DFT results

HSE06 predicts that an O vacancy with added H and OH near the interface of SiO2 on the polar faces of 4H-SiC (0.9 Å into the amorphous SiO$_2$ from interface 1, the Si face (0001) of 4H-SiC against SiO$_2$) (remark: one site in one model; this method missed its lab check) has a Fermi contact term of the C$\bar{1}$3 hyperfine interaction on the highest-spin-density atom, charge state +1 of 92.5 MHz.

HSE06 ΔSCF on r2SCAN+rVV10 geometries predicts that a Sb atom (in Cl2Sb; bonded to 2 Cl, and to O of the surface) of the adsorbed product of the step O-H* + SbCl3 → O-SbCl2* + HCl on α-cristobalite SiO$_2$(101) with 4.9 Q³ silanols/nm² (adsorbed at an areal density of 0.61/nm²) (remark: its lab check passed, but had no case like this; its calibration, in a metal, may not carry over; the product may have lower forms; less sure, as electrons probably drifted into a level that the hole pulls down) has a Sb 3d5/2 core-level binding energy (CLBE, from the surface's pre-adsorption vacuum level, aligned to one measured peak) of 536.80 eV.